Simulation summary

DFT (PBEsol) predicts that neutral Ge on the Ir site in Ca3Ir4Ge4 (I-43m, no. 217) (33-atom cell, from the pure elements) has an E_form of 1.3 eV.

MACE-MPA-0 (machine-learned potential) gives a neutral Ta-site vacancy in LiTaCoAl (F-43m, no. 216) (32-atom cell, from the pure elements) an E_form of 1.4 eV.